Calculated properties

| formula | functional | shortest distance across the interface [Å] | interfacial dipole shift [eV] |
|---|---|---|---|
| hexagonal Hf (10-11)/cubic SrZrO3 (110) | r²SCAN+rVV10 | 2.05 | 1.41 |
| hexagonal Zr (0001)/tetragonal BiOCl (001) | r²SCAN+rVV10 | 2.61 | -2.01 |
| antifluorite Ir2P (110)/perovskite GdScO3 (100) | r²SCAN+rVV10 | 2.04 | 1.08 |
| hexagonal NbN (10-10)/half-Heusler ZrCoBi (110) | r²SCAN+rVV10 | 2.01 | 1.82 |
| fluorite-type NiSi2 (111)/monoclinic HfO2 (10-1) | r²SCAN+rVV10 | 1.67 | 0.87 |
| tetragonal TaTe4 (100)/orthorhombic PtO2 (100) | r²SCAN+rVV10 | 2.06 | -1.93 |
| tetragonal ZrSiSe (001)/rhombohedral Ga2O3 (01-12) | r²SCAN+rVV10 | 2.60 | -0.51 |
| cubic CoSi2 (111)/rhombohedral MgCN2 (01-12) | r²SCAN+rVV10 | 1.93 | 1.49 |
| R-3m Sb(0001) on Fm-3m Mg2Si(111) | r²SCAN+rVV10 | 2.90 | 1.22 |
| trigonal Sb2Te (0001)/monoclinic AlNbO4 (001) | r²SCAN+rVV10 | 3.43 | 0.01 |
| hexagonal NdGa2 (10-12)/spinel ZnRh2O4 (100) | r²SCAN+rVV10 | 2.00 | -2.33 |
| cubic RuAl (110)/monoclinic HfSe3 (001) | r²SCAN+rVV10 | 2.47 | -0.07 |
| orthorhombic NiSi (111)/tetragonal KAgO (110) | r²SCAN+rVV10 | 1.83 | 2.70 |
| P6/mmm YGa2(0001) on P63/mmc WSe2(0001) | r²SCAN+rVV10 | 2.83 | -1.04 |
| tetragonal FeNi (100)/rhombohedral GeTe (11-20) | r²SCAN+rVV10 | 2.28 | 0.18 |
| hexagonal Ti (10-10)/orthorhombic GeSe (100) | r²SCAN+rVV10 | 2.47 | -0.62 |